First-principles data

At the r²SCAN level, rhombohedral La3Ir7Cu2 in No. 166 shows a volume of 17.9 Å^3/atom.

According to r²SCAN, Y2CuGeBi in P63/mmc has an elastic shear modulus of 47.9 GPa, a modulus of elasticity in tension of 119 GPa, a ν of 0.25, a calculated density of 7.29 g/cm³, a bulk modulus B of 77.6 GPa and a universal anisotropy factor A_U of 0.17.

According to r²SCAN, Mg2RhZn3 in R-3m has a closest Zn–Zn contact distance of 2.52 Å, a shortest Rh–Zn distance of 2.58 Å and a shortest Mg–Rh distance of 2.95 Å.

According to r²SCAN, Er3Ru2Ge3 in Cmcm has a heat of formation of -0.87 eV/atom.

At the r²SCAN+rVV10 level, rhombohedral PbSb2Po4 in No. 166 shows a shortest Sb–Po distance of 3.10 Å and a shortest Pb–Po distance of 3.28 Å.

At the r²SCAN+U level, In2TiO3 in Pnma shows an In 5s electron count per atom (filled states) of 1.5, an occupied In 5s band center relative to the valence band maximum of -2.80 eV, an In 5p electron count per atom (filled states) of 0.9, an occupied In 5p band center relative to the valence band maximum of -3.44 eV, a Ti 3d electron count per atom (filled states) of 2.0 and an occupied Ti 3d band center relative to the valence band maximum of -4.97 eV.

At the r²SCAN+rVV10 shifted to the HSE06 gap level, CsSH in I4/m shows a refractive index for 589 nm light polarised normal to the c axis of 1.90 and a n_c(589 nm) of 1.85.

At the r²SCAN level, trigonal Ba3Zr2TiO9 in No. 164 shows an electron effective mass for density of states calculations of 2.5 mₑ, a conduction band effective density of states N_c at 300 K of 9.8e+19 cm⁻³, a splitting between the lowest and second-lowest conduction bands of 0.00 eV, a hole effective mass m_p* of 2.0 mₑ, an effective hole mass for density of states calculations of 6.5 mₑ and a N_v at 300 K of 4.2e+20 cm⁻³.

At the r²SCAN level, ZnSi23 in Pm-3n shows a calculated band gap of 0.85 eV.

At the r²SCAN level, Ba2ZnRuO6 in Fm-3m shows a Ba 5d partial density of states at the Fermi level per eV per Ba atom of 0.10, a Zn 3d partial density of states at the Fermi level per eV per Zn atom of 0.022, a Ru 4d partial density of states at the Fermi level per eV per Ru atom of 2.35 and an O 2p partial density of states at the Fermi level per eV per O atom of 0.61.

At the r²SCAN+U shifted to the HSE06 gap level, monoclinic LiFe(SO4)2 in No. 4 shows a zero-frequency electronic refractive index of 1.76, an ε_inf of 3.10, a refractive index at 589 nm of 1.81, a Δn(λ → ∞) of 0.006, a Δn at 589 nm of 0.011 and a constringence of 17.

At the r²SCAN level, cubic V3Ga2N in No. 213 shows a DOS at E_F of 0.45 per eV per atom.

According to r²SCAN, orthorhombic SrMgCu in No. 71 has a worst-axis ρ_0λ of 26.3 ×10⁻¹⁶ Ω m².

According to r²SCAN+rVV10 shifted to the HSE06 gap, monoclinic Ag2AtF·H2O in No. 4 has a calculated blueshift of the absorption onset from the bandgap of 0.03 eV, an optical absorption edge at 10 μm⁻¹ (direct transitions only) of 2.59 eV, an optical absorption coefficient for vertical transitions at a wavelength of 589 nm of 4.1 per μm and an ideal solar cell efficiency η (thickness L = 0.5 μm, direct absorption) of 29.6 %.

At the r²SCAN level, CrRh3As4 in Pm shows an elastic tensor component C46 of -3.4 GPa.

According to r²SCAN, orthorhombic ScRuPdAl in No. 47 has an average QTAIM atomic volume of Sc of 9.4 Å3, an average QTAIM atomic volume of Ru of 22.0 Å3, an average QTAIM atomic volume of Pd of 21.1 Å3 and an average QTAIM atomic volume of Al of 8.0 Å3.

According to r²SCAN+U, Ce2PuO4Se in P4/mmm has a maximum sphere-projected spin moment of 3.84 Bohr magnetons.

At the r²SCAN+rVV10 level, spinel CaY2S4 shows an energy above the convex hull of 63 meV atom⁻¹, a cohesive energy per atom of 5.70 eV/atom and a calculated density of 3.07 g/cm³. When CaY2S4 (Yb3S4 type, Pnma) is measured, the density is 3.48 g/cm³ (low-temperature modification, X-ray).

At the r²SCAN level, cubic PdPtAuIn in No. 216 shows a ratio of absorption cross-section to particle volume for a small sphere suspended in water at wavelengths of 400 to 700 nm of 27 μm²/μm³ and a ratio of absorption cross-section to particle volume for a small sphere suspended in water at wavelengths of 700 to 1350 nm of 5.3 μm²/μm³.

According to r²SCAN, FeInZrS3 in Cmcm has a principal component of the electric field gradient at the zirconium site of 2.10 ×10²¹ V/m², a η of the EFG at Zr of 0.24, a modulus of the zirconium nuclear quadrupole coupling e²Qq/h of 8.95 MHz and a highest NQR transition frequency for Zr of 2.66 MHz.

According to r²SCAN shifted to the HSE06 gap, monoclinic Pr(SO4)(OH) in No. 14 has a zero-frequency electronic refractive index of 1.73, an ε_inf of 2.98, a refractive index at 589 nm of 1.74, a Δn(λ → ∞) of 0.017, a Δn at 589 nm of 0.018 and a constringence of 67.

According to r²SCAN, hexagonal Y10Al3Sb3 in No. 189 has an average net Bader charge per Y atom of 1.32 e, an average net Bader charge per Al atom of -2.23 e and an average net Bader charge per Sb atom of -2.08 e.

According to r²SCAN, cubic Nb6PtIn in No. 200 has a bulk modulus B_0 of 187 GPa.

According to r²SCAN, cubic Lu3SnC in No. 221 has a DOS at E_F of 0.40 per eV per atom.

At the r²SCAN level, monoclinic La2YC6 in No. 12 shows a volume of 16.0 Å^3/atom.

According to r²SCAN+U, orthorhombic barium manganate in No. 19 has a heat of formation of -2.05 eV/atom. Experimentally, BaMnO4 (Pnma) has a formation enthalpy of -1225.9 kJ/mol, or -2.1176 eV/atom (single crystal, 298 K).

At the r²SCAN level, tetragonal Ca2Pd4AlSi3 in No. 115 shows a real permittivity ε′ at 633 nm of -11 and an imaginary part of the relative permittivity at 633 nm of 11.

At the r²SCAN level, cubic La2Rh2O7 in No. 227 shows an average spin moment m_s per Rh site including the moments it induces of 1 Bohr magnetons.

According to r²SCAN, tetragonal NiIr2Pt in No. 99 has an average spin moment m_s per Ni site including the moments it induces of 0.55 Bohr magnetons.

According to r²SCAN, monoclinic ordered CuTe0.5Se1.5 in No. 9 has a m_h* (∥ b) of 0.66 mₑ, a [10−1] hole mass of 1.2 mₑ and a hole effective mass at 6° from [101] of 3.4 mₑ.

At the r²SCAN level, rhombohedral BaSn(IO3)6 in No. 146 shows a heat of formation of -0.74 eV/atom.

According to r²SCAN, tetragonal ErV2Ga4 in No. 139 has a ratio of absorption cross-section to particle volume for a small sphere suspended in water at wavelengths of 400 to 700 nm of 11 μm²/μm³ and a ratio of absorption cross-section to particle volume for a small sphere suspended in water at wavelengths of 700 to 1350 nm of 4.0 μm²/μm³.